Calculated properties

Formula; Symmetry; Theory; Modulus of elasticity in shear [GPa]; E-modulus [GPa]
β-NaAlO₂; -; r2SCAN+rVV10; 46; 117
Na₂SnSe₃; P2₁/c; r2SCAN+rVV10; 9; 23